Simulation summary

When the reaction Co(CO)2* + H2 → Co(CO)(H2)* + CO (with the co-reactant's H-H bond parted) on amorphous Al₂O₃ with 7.2 OH per nm² after the reaction O-H* + CoCp(CO)2 → O-Co(CO)₂* + CpH (1.11 nm² of surface per supercell) is calculated with r2SCAN+rVV10 (remark: one patch of a glass that a learned potential made; the saddle covers only an earlier part of the step; the slab has a lower form), the partial charge of the reacting Co atom at the transition state from Bader analysis is 0.88 e and the partial charge of the reacting C atom at the transition state from Bader analysis is 1.05 e.

We ran r2SCAN+rVV10 on the reaction Hf(OiPr)4 → C12H27HfO4* + H* (by C-H scission; Hf(OiPr)4 = tetraisopropoxohafnium) on clean Co(0001) surface (1.47 nm² of surface per supercell) and found that its partial charge of the reacting Co atom at the transition state from Bader analysis is 0.05 e, its partial charge of the reacting C atom at the transition state from Bader analysis is 0.78 e and its partial charge of the reacting H atom at the transition state from Bader analysis is -0.27 e.

When the reaction MoO2Cl2 → MoO2Cl* + Cl* at a full inhibitor layer of 3-hexyne (bound by hexyne + H* → C6H11*; 2.8 per nm²), less one molecule per cell, on wurtzite CoO(0001) with 5.7 bridging OH per nm² (a model of cobalt's native oxide) (1.40 nm² cell) is calculated with r2SCAN+rVV10 (remark: a surface atom is drawn up, over an unknown barrier; the reference layer relaxed to a lower form), the partial charge of the reacting Co atom at the transition state from Bader analysis is 1.34 e, the partial charge of the reacting O atom at the transition state from Bader analysis is -1.21 e, the partial charge of the reacting Mo atom at the transition state from Bader analysis is 2.62 e and the partial charge of the reacting Cl atom at the transition state from Bader analysis is -0.67 e.

We ran r2SCAN+rVV10 on the reaction [C4H9S]* + HfCl4 → Cl* + [C4H9S]HfCl3 at a full inhibitor layer of butanethiol (bound by BuSH → C4H9S* + H*; 3.6 per nm²), less one molecule per cell, on bare CoSi2(111), ending in a Si-Co-Si trilayer (1.10 nm² cell) and found that its partial charge of the reacting Co atom at the transition state from Bader analysis is -1.17 e, its partial charge of the reacting S atom at the transition state from Bader analysis is -0.66 e, its partial charge of the reacting Hf atom at the transition state from Bader analysis is 2.21 e and its partial charge of the reacting Cl atom at the transition state from Bader analysis is -0.77 e.